| Compound | Symmetry | System | Theory | Remark | Formation energy [eV] |
|---|---|---|---|---|---|
| CsSrBiBr6 | P312 | neutral Bi-on-Br antisite, 27-atom cell, from the pure elements | r2SCAN | - | 3.62 |
| Y3TaPd12 intermetallic | P4/mmm, No. 123 | neutral Pd vacancy defect (Vac_Pd) (site 1 of 5), 32-atom cell, from the pure elements | r²SCAN+SOC | doubtful: it includes the strain energy of another functional's geometry | 1.74 |